First-principles data

Q: What does mBEEF give for the (11-20) face of CrRbSe2 (space group R-3m) (d_slab = 5.7 Å)?
A: The largest on-site spin moment is 3.456 μ_B.

Q: What does HSEsol give for CuFeSbAsO6 (space group R3) (remark: doubtful: the cells may be in different spin or electronic states, so their differences needn't come from the stated change)?
A: The largest on-site spin moment is 3.522 μ_B.

Task: estimate the HSE06 result for a thin (100)-oriented layer of MoCs2OF5 (slab thickness ca. 10 Å, Miller indices {110} referred to the underlying cubic lattice).
Answer: largest on-site spin moment 0.549 μ_B

Q: What does r²SCAN+rVV10 give for the (100) face of VCsSSe2 (space group P-1) (d_slab = 10.9 Å)?
A: The largest on-site spin moment is 1.369 μ_B.

Task: estimate the EV93 result for the (010) surface of Li2NiO3 (space group C2/m) (12.6 Å film).
Answer: largest on-site spin moment 0.948 μ_B

Q: What does HSE06 give for FeCuSb2Te2 (space group Pmc21) (remark: not the ground state)?
A: The largest on-site spin moment is 2.952 μ_B and the mixing energy relative to CuSbTe and FeSbTe in the Pnma structure is -4.516 meV/atom.

Q: What does rVV10 give for CrTlO2Cl2 (space group Pmm2)?
A: The largest on-site spin moment is 2.523 μ_B.

Task: estimate the r2SCAN result for NiKFr2F6 (space group I4/mmm).
Answer: largest on-site spin moment 0.868 μ_B

Task: estimate the N12 result for FeCa2SbO6 (space group P21/c) (remark: not the ground state).
Answer: largest on-site spin moment 3.870 μ_B

Q: What does HISS give for the (110) face of FeRbCs2F6 (space group Fm-3m) (d_slab = 13.0 Å)?
A: The largest on-site spin moment is 4.325 μ_B.

Task: estimate the HISS result for a 2D sheet of V2TiSe6.
Answer: largest on-site spin moment 1.745 μ_B

Q: What does r2SCAN give for InMn2CuSe4 (space group I-42m)?
A: The largest on-site spin moment is 4.232 μ_B.

Q: What does r2SCAN give for MnCrO4 (space group Cmcm) (remark: not the ground state)?
A: The largest on-site spin moment is 3.961 μ_B.

Task: estimate the PBEsol+SOC result for CePt2RhB (space group P4/mmm).
Answer: largest on-site spin moment 0.473 μ_B and magnitude of the largest atomic orbital magnetic moment 0.433 μ_B

Task: estimate the HISS result for the (11-20) face of NiMnF6 (space group R-3) (d_slab = 4.9 Å).
Answer: largest on-site spin moment 3.336 μ_B

Q: What does r2SCAN give for Al2CoPt6 (space group Fmmm)?
A: The largest on-site spin moment is 2.054 μ_B.

Task: estimate the N12 result for HfCrCN (space group Cm).
Answer: largest on-site spin moment 2.103 μ_B

Task: estimate the LDA result for a neutral vacant Sr site in SrLi2AsH (space group Cmcm) (40 atoms/cell).
Answer: largest on-site spin moment 0.025 μ_B

Task: estimate the mBEEF result for the (10-10) face of VCsI3 (space group P63/mmc) (d_slab = 13.8 Å) (remark: not the ground state).
Answer: largest on-site spin moment 2.703 μ_B

Q: What does MS1 give for MnNa2SiSe4 (space group P-4)?
A: The largest on-site spin moment is 4.389 μ_B.

Task: estimate the r²SCAN+rVV10 result for CoSrTeO5 (space group C2/c).
Answer: largest on-site spin moment 2.528 μ_B

Q: What does HSE06 give for Hf2TiCr2N5 (space group R-3m)?
A: The largest on-site spin moment is 2.579 μ_B.

Q: What does PBEsol give for PuRb2Cl6 (space group P-3m1)?
A: The largest on-site spin moment is 3.948 μ_B.

Q: What does TASK give for Cr2MnSe4 (space group P-1)?
A: The largest on-site spin moment is 4.333 μ_B.